Simulation summary

tetragonal K2CdSiSe4 (space group I-4), +0.5% strain applied along the [110] axis by PBE → softest optical mode frequency at q = 0 (negative if unstable) 35.78 1/cm
orthorhombic Ni3Au (space group Imm2) by MACE-MPA-0 (machine-learned potential) → softest optical mode frequency at q = 0 (negative if unstable) 80.71 1/cm
hexagonal CrTi6C4Ge (space group P-6m2) by PET-OMat-S (machine-learned potential) → softest optical mode frequency at q = 0 (negative if unstable) 66.83 1/cm
rhombohedral Y3InN4 (space group R-3m) by MACE-MPA-0 (machine-learned potential) → softest optical mode frequency at q = 0 (negative if unstable) 72.11 1/cm
monoclinic Mg5CuO6 (space group P2/m) by MACE-MPA-0 (machine-learned potential) → softest optical mode frequency at q = 0 (negative if unstable) 89.93 1/cm
tetragonal Ca2SnTiO6 (space group P4/mmm) by AM05 → softest optical mode frequency at q = 0 (negative if unstable) -164.1 1/cm
tetragonal KAlHf2O6 (space group P4/mmm) by PBEsol → softest optical mode frequency at q = 0 (negative if unstable) -341.8 1/cm
hexagonal WHfSi2 (space group P-6m2), in the WTiSi2 lattice by r²SCAN → softest optical mode frequency at q = 0 (negative if unstable) 122.3 1/cm
tetragonal Ba3O2Se (space group I4/mmm) by SevenNet-0 (machine-learned potential) → softest optical mode frequency at q = 0 (negative if unstable) -106.8 1/cm
cubic Mg3CTe (space group Pm-3m), +1.6% biaxial (001) strain at constant perpendicular cell length by PBEsol → softest optical mode frequency at q = 0 (negative if unstable) 106.8 1/cm
rhombohedral magnesium silicon nitride (MgSiN2) (space group R3m), (0001) biaxial strain, ε = +1.5% by PET-OMat-S+D3(BJ) (machine-learned potential) → softest optical mode frequency at q = 0 (negative if unstable) 218.4 1/cm
tetragonal WPt3 (space group I4/mmm), (001) biaxial strain, ε = -0.75% by r²SCAN → softest optical mode frequency at q = 0 (negative if unstable) 105.3 1/cm
InGaSb2 (space group P3m1), -1% uniaxial strain along [11-20] by PET-OMat-S (machine-learned potential) → softest optical mode frequency at q = 0 (negative if unstable) 31.64 1/cm
tetragonal scandium arsenate (ScAsO4) (space group I-4) by r²SCAN → softest optical mode frequency at q = 0 (negative if unstable) 63.10 1/cm
tetragonal strontium diazenide (SrN2) (space group I4/mmm), in the CaN2 lattice by r²SCAN → softest optical mode frequency at q = 0 (negative if unstable) 343.9 1/cm
trigonal PdPtTe2 (space group P-3m1) by SevenNet-0 (machine-learned potential) → softest optical mode frequency at q = 0 (negative if unstable) -30.64 1/cm
rhombohedral PbSnBr6 (space group R3) by PBE+D3 → softest optical mode frequency at q = 0 (negative if unstable) 29.49 1/cm
PbCdSSe (space group R3m) by PET-OMAD-S (machine-learned potential) → softest optical mode frequency at q = 0 (negative if unstable) 20.74 1/cm
tetragonal ordered Cd0.5Hg0.5Te (space group P-4m2) by PBEsol → softest optical mode frequency at q = 0 (negative if unstable) 25.58 1/cm
trigonal Al2NP (space group P3m1) by optB88-vdW → softest optical mode frequency at q = 0 (negative if unstable) 153.5 1/cm
Ca2SrTi3O9 (space group Amm2) by rigid-ion Morse (force field) (remark: doubtful) → softest optical mode frequency at q = 0 (negative if unstable) 82.68 1/cm
tantalum disulfide (TaS2), sheet by BLYP → softest optical mode frequency at q = 0 (negative if unstable) 170.7 1/cm
zinc-blende Si0.5Ge0.5, (110) biaxial strain, ε = +2.4% by r²SCAN → softest optical mode frequency at q = 0 (negative if unstable) 394.3 1/cm
hexagonal MoSeTe (space group P-6m2), (0001) biaxial strain, ε = -3% by LDA → softest optical mode frequency at q = 0 (negative if unstable) 31.29 1/cm